Computed values

| Formula | Symmetry | System | measured | Functional | Remark | Result |
|---|---|---|---|---|---|---|
| YAl3N4 | Pm-3m | with the lattice vectors of ScAl3N4 | - | WC | - | hole conductivity effective mass (directional harmonic mean) 0.411 m_0 |
| CdZnAl4O8 | Cm | - | - | PBEsol | doubtful | hole conductivity effective mass (directional harmonic mean) 2.626 m_0 |
| Ga3AlIn2N6 | P31m | uniaxial strain ε = +1.5% along [1-100] | - | r2SCAN | - | hole conductivity effective mass (directional harmonic mean) 0.427 m_0; strain energy Es 2.095 meV/atom; uniaxial normal stress (compression negative) 3.563 GPa |
| In3AlB2N6 | Cm | - | - | PBEsol | - | hole conductivity effective mass (directional harmonic mean) 0.386 m_0 |
| Al2PAs | R3m | - | - | MS2 | - | hole conductivity effective mass (directional harmonic mean) 0.325 m_0 |
| hexagonal diamond Si | - | +2.4% [0001] uniaxial strain, lateral dimensions fixed | unstrained Si (Fd-3m): hole mass = 0.49 m_e (300 K) | LDA | - | hole conductivity effective mass (directional harmonic mean) 0.262 m_0; strain energy Es 7.404 meV/atom; uniaxial normal stress (compression negative) 4.928 GPa |
| Ge4SSeTe2 | Pm | - | - | LDA | doubtful: the gap is so narrow that the bands may be inverted | hole conductivity effective mass (directional harmonic mean) 0.190 m_0 |
| Al2O3 | R3m | biaxially strained by -3% in the (0001) plane | - | PBE | - | hole conductivity effective mass (directional harmonic mean) 0.795 m_0; strain energy Es 31.12 meV/atom; direction-averaged in-plane stress σip (positive for tension) -18.81 GPa |
| CsRbGeBr3I3 | C2 | with the lattice vectors of CsRbSnBr3I3 | - | PBEsol | doubtful: the gap is so narrow that the bands may be inverted | hole conductivity effective mass (directional harmonic mean) 0.855 m_0 |
| SnSi4C5 | R3m | biaxially strained by -1% in the (10-10) plane | - | GFN1-xTB (tight binding) | - | hole conductivity effective mass (directional harmonic mean) 1.033 m_0; strain energy Es 3.169 meV/atom; direction-averaged in-plane stress σip (positive for tension) -4.423 GPa |
| anti-Ruddlesden-Popper Sr4P2O | - | biaxially strained by +4.5% in the (001) plane, cell otherwise fixed | - | revPBE+D3(BJ) | - | hole conductivity effective mass (directional harmonic mean) 0.510 m_0 |
| SrCaSn2O6 | Fm-3m | - | - | r2SCAN | doubtful | hole conductivity effective mass (directional harmonic mean) 1.031 m_0 |
| Zn6SeTe5 | P3m1 | -1% uniaxial strain along [1-100] | - | vdW-DF-cx | - | hole conductivity effective mass (directional harmonic mean) 0.248 m_0; strain energy Es 0.567 meV/atom; uniaxial normal stress (compression negative) -0.611 GPa |
| gray Se | - | -2.25% [11-20] uniaxial strain, lateral dimensions fixed | unstrained Se (trigonal, P3121): hole mass = 1.4 m_e (density-of-states) | GLLB-SC | doubtful | hole conductivity effective mass (directional harmonic mean) 0.378 m_0 |
| Ga4NP3 | P-4m2 | - | - | rev-vdW-DF2 | - | hole conductivity effective mass (directional harmonic mean) 0.144 m_0 |
| ScLuAl2O6 | R3 | on the lattice of ScGaAl2O6 | - | PBE | doubtful | hole conductivity effective mass (directional harmonic mean) 1.918 m_0 |
| SnSi3O8 | P-4m2 | - | - | revPBE+D3 | doubtful | hole conductivity effective mass (directional harmonic mean) 2.148 m_0 |
| As2Se3 | C2/m | -1% uniaxial strain along [001] | - | PBE+D3(BJ) | doubtful: the k-points may have missed a band edge, or a crossing of bands | hole conductivity effective mass (directional harmonic mean) 0.228 m_0 |
| B2 KI | - | - | - | PBEsol+SOC | doubtful | hole conductivity effective mass (directional harmonic mean) 0.857 m_0 |
| AlF3 | Pm-3m | biaxially strained by +1% in the (001) plane | - | WC | doubtful | hole conductivity effective mass (directional harmonic mean) 2.286 m_0 |
| In2O2ClBr | Pmm2 | - | - | LDA | doubtful | hole conductivity effective mass (directional harmonic mean) 0.902 m_0 |
| Zn2SSe | P3m1 | biaxially strained by +2% in the (11-20) plane | - | r2SCAN | - | hole conductivity effective mass (directional harmonic mean) 0.400 m_0; strain energy Es 6.548 meV/atom; direction-averaged in-plane stress σip (positive for tension) 2.566 GPa |
| TeCrO6 | Pm | - | - | PBE+D3(BJ) | doubtful | hole conductivity effective mass (directional harmonic mean) 6.491 m_0 |
| GaAl3AsSb3 | Cm | biaxially strained by -2% in the (100) plane | - | GLLB-SC | - | hole conductivity effective mass (directional harmonic mean) 0.198 m_0 |